Computed values

Calculations on NiPtTe10 (C2/m) (-2% biaxial strain in the (001) plane) with PBEsol yield a density of states within about 0.4 eV of the Fermi level of 0.427 states/eV per atom, an energy relative to the unstrained cell of 6.151 meV/atom and a mean in-plane stress, positive in tension of -1.883 GPa.
Calculations on VTaGe (I4/mmm) with PET-OMat-S (machine-learned potential) (remark: doubtful: the cell is unstable against strain in DFT) yield an elastic constant C11 of 121.4 GPa, an elastic constant C12 of 177.8 GPa, an elastic constant C13 of 117.1 GPa, an elastic constant C33 of 282.3 GPa and an elastic constant C44 of 24.24 GPa.
With PBEsol, we obtain for W₃Ti₂Si₂C₇ (No. 160) a volume of 12.1 Å³ per atom.
Calculations on CsAuSe2 (P4/mbm) (at 1 GPa) with r2SCAN yield a volume of 31.5 Å³ per atom.
With PBEsol, we obtain for the lead tin sulfide PbSnS₂ (No. 123) a theoretical band gap of 0.00 eV. Measurements on PbSnS2 (Pnma) find an optical gap of 1.05 eV.
Calculations on Co4Ni (Immm) (+1.6% biaxial strain in the (100) plane, other dimensions held) with EAM (force field) yield an energy relative to the unstrained cell of 9.195 meV/atom and a mean in-plane stress, positive in tension of 7.824 GPa.
Calculations on intermetallic Rb₂KCu₃Bi₂ (No. 166) with PBEsol (remark: without LO-TO splitting) yield a top optical phonon of 220 cm⁻¹.
With PBEsol, we obtain for Nb2W5 (R-3m) (-2% biaxial strain in the (11-20) plane) a density of states within about 0.2 eV of the Fermi level of 0.412 states/eV per atom, an energy relative to the unstrained cell of 20.35 meV/atom and a mean in-plane stress, positive in tension of -10.14 GPa.
Calculations on SiH₄ (No. 217) with HSE06+D3 (remark: doubtful: two programs disagree under rev-vdW-DF2) yield a volume of 14.2 Å³ per atom.
With r2SCAN, we obtain for ZrTiAs₂Se₂ (No. 12) a theoretical band gap of 0.00 eV.
With LDA, we obtain for Sn₅SiGe₆ (No. 156) (-2% (0001) biaxial strain) a density of states within about 0.4 eV of the Fermi level of 0.085 states/eV per atom.
Calculations on intermetallic MnFe₃Pd₃Ni (No. 25) with r2SCAN yield a lattice constant a of 2.723 Å, a lattice constant b of 3.639 Å, a lattice constant c of 10.83 Å, a density of 9.287 g/cm³, a mean distance to the nearest neighbour of 2.617 Å and a shortest distance from Ni to its first shell of neighbours of 2.593 Å.
With r2SCAN, we obtain for intermetallic RhPtAgAl (No. 216) a volume of 15.1 Å³ per atom.
Calculations on Ru6CoRh (Pm-3) with PBEsol yield a reflectance at 589 nm of 79.58 %, a refractive index at 589 nm of 1.940, an extinction coefficient at 589 nm of 5.419, a refractive index at 193 nm of 0.733 and an extinction coefficient at 193 nm of 2.477.
Calculations on TaNbI₆Br₂ (No. 5) with rVV10 yield a theoretical smallest direct gap of 0.321 eV.
Calculations on intermetallic Pt₆NiBi (No. 123) with HSE03 (remark: doubtful; without LO-TO splitting) yield a top optical phonon of 187 cm⁻¹.
Calculations on the tantalum platinum selenide TaPtSe₄ (No. 164) with v2-sregTM yield a density of states within about 0.2 eV of the Fermi level of 0.372 states/eV per atom.
With BEEF-vdW, we obtain for Sr6AlGaO2 (P4/mmm) (P4/mmm order with 67% unlike pairs) a density of states within about 0.4 eV of the Fermi level of 0.690 states/eV per atom and an energy relative to the Fm-3m order of -0.068 meV/atom.
Calculations on Mo2ZnC (R-3m) with r2SCAN yield an elastic constant C13 of 145.6 GPa, an elastic constant C33 of 261.1 GPa, an elastic constant C44 of 60.50 GPa, a Poisson's ratio (Hill average) of 0.312, a longitudinal speed of sound in a polycrystal of 5.869 km/s and a transverse speed of sound in a polycrystal of 3.067 km/s.
With PET-OMAD-S (machine-learned potential), we obtain for ZnV2Se4 (C2/m) (+0.5% biaxial strain in the (001) plane) an energy relative to the unstrained cell of 0.379 meV/atom and a mean in-plane stress, positive in tension of 0.696 GPa.
With PET-OMat-S (machine-learned potential), we obtain for the silver cobalt tin sulfide Ag₂CoSnS₄ (No. 82) a bulk modulus of 62 GPa.
With DD-RSH-CAM, we obtain for ScBr₂I (No. 12) a theoretical smallest direct gap of 5.039 eV.
Calculations on intermetallic Au₇Pt (No. 139) with HSE06 yield a bulk modulus of 157 GPa.
With r2SCAN, we obtain for Ga3AlNAs3 (P3m1) a density of states within about 0.2 eV of the Fermi level of 0.062 states/eV per atom, a shear modulus (Hill average) of 34.81 GPa, a Young's modulus (Hill average) of 91.63 GPa, an elastic constant C11 of 121.5 GPa, an elastic constant C12 of 75.51 GPa and an elastic constant C13 of 42.67 GPa.